DFT results

* rhombohedral SrIn2P2 (R-3m, rhombohedral), lattice parameters set to CaIn2P2 values: PET-OMat-S (machine-learned potential) lowest zone-center optical phonon frequency (negative if imaginary) 59.47 cm⁻¹
* cubic CrFeCoPb (F-43m, cubic): HSE06 mean density of states in a window of roughly ±0.2 eV centred on EF 1.159 states/eV per atom, near-EF spin polarization -72.27 %, maximum spin magnetic moment on a single atom 4.040 Bohr magnetons
* RbAu3Te2 (P-3m1): HSE06 calculated energy gap 2.3 eV
* rhombohedral CuInSn (R-3m, rhombohedral): vdW-DF3-opt1 (remark: doubtful: it includes the strain energy of another functional's geometry) ΔE relative to F-43m 0.44 meV atom⁻¹
* trigonal In4GaAlAs6 (P3m1, trigonal): PBEsol lowest zone-center optical phonon frequency (negative if imaginary) 29.02 cm⁻¹, direction-averaged lattice contribution to the thermal conductivity at room temperature 12.35 W/m-K, κL (⊥ c, 300 K) 13.78 W/m-K, direction-averaged lattice contribution to the thermal conductivity at room temperature with every element isotopically pure 12.38 W/m-K
* rhombohedral Rb3NbSeTe3 (R3m, rhombohedral), under biaxial strain of -1.2% in the (0001) plane: PBEsol strain energy Es 0.698 meV atom⁻¹, average in-plane stress (tensile positive) -0.232 GPa
* orthorhombic V2Ni2PtPd (Pmm2, orthorhombic), under biaxial strain of -1.5% in the (100) plane, other dimensions fixed: CHGNet 0.3.0 (machine-learned potential) strain energy Es 8.169 meV atom⁻¹, average in-plane stress (tensile positive) -7.233 GPa
* AuBe5-type ZrNi5 (F-43m, cubic): SevenNet-0 (machine-learned potential) mean atomic volume 13 Å3/atom